According to r2SCAN+rVV10, wurtzite-type Al0.83Sc0.17N with lutetium substituted on 2.08% of the cation sites (zero pressure, one Al39Sc8LuN48 SQS) has a mean Born effective charge of N (perpendicular to c) of -2.66 e and a mean Born effective charge of N (along c) of -2.81 e. According to r2SCAN+rVV10, Si(111)-H surface (one H on each top Si atom) at an adsorbed HF coverage of 5.2 per nm² (1.15 nm² surface cell) (remark: a rebuilt layer, which a real surface needn't reach) has a mean Bader charge before the modification (surface Si bonded to 1 H of the added atoms) of 0.16 e, a mean Bader charge after the modification (surface Si bonded to 1 H of the added atoms) of 0.86 e, a mean length of the intact back bonds to Si before the modification (surface Si bonded to 1 H of the added atoms) of 2.351 Å and a mean length of the intact back bonds to Si after the modification (surface Si bonded to 1 H of the added atoms) of 2.341 Å. At the ωB97M-V/SMD//B3LYP-D4 level, the aqueous oxidation of the Ge-Ge bond of Ge(GeH3)(SiH3)(OH)-GeH3 (a cluster model of SiGe) by peracetic acid (concerted oxidation with 3 additional explicit waters, etchant concentration 1 mol L⁻¹) (remark: this method missed its lab check; probably too high, as this functional overestimates saddles with a long O-O bond) shows a Gibbs energy of the transition state relative to the separated reactants (3 Ge-O bonds form, Ge-Ge breaks and O-O breaks, 25 °C) of 131.6 kJ/mol. At the DFT (r2SCAN) level, oxygen vacancy in amorphous indium–gallium–zinc oxide (In:Ga:Zn atomic ratio 4:1:1) (sample #3, 174 atoms) (remark: a learned potential made the glass; not checked against measurements) shows a mean energy over all O sites, relative to the most stable form found (charge +2, each only locally relaxed) of 1.22 eV and a standard deviation of the energy over all O sites (charge +2, each only locally relaxed) of 0.59 eV. According to r2SCAN on PBEsol geometries, amorphous solid Rh80Al20 (melted and then quenched) (remark: one sample is partly crystalline; a learned potential made the glass) has a rough share of the projected density of states at the Fermi level (on Rh) of 100 % and a rough share of the projected density of states at the Fermi level (on Al) of 0.0 %. At the DFT (r2SCAN) level, La2O3 (space group P-3m1, #164) (A-type structure, in shear on (0001) along [-12-10], other stresses relaxed) (remark: the indices depend on the axes' setting, which may be turned 180° about c from the usual one) shows a volume change (at 21% shear strain) of 6.3 %. According to HSE06 on r2SCAN geometries, a Zn atom (bonded to 4 O at 1.92 to 2.18 Å) in amorphous oxide with a metal composition of In:Ga:Zn = 1:3:2 (pristine structure from quench run 4) (remark: such values missed their lab check; a learned potential made the glass) has a quadrupole coupling C_Q of ⁶⁷Zn of 35.0 MHz. At the DFT (r2SCAN) level, substitutional F at the O site in a-InGaZnO with In:Ga:Zn = 2:2:1 (O site originally coordinated by three In at 2.05, 2.07 and 2.14 Å, Fermi level at the CBM, relative to ½F2 and ½O2) (remark: a learned potential made the glass; not checked against measurements; one site in one model; includes a lasting rearrangement of the glass) shows a formation energy (charge -1) of 0.87 eV.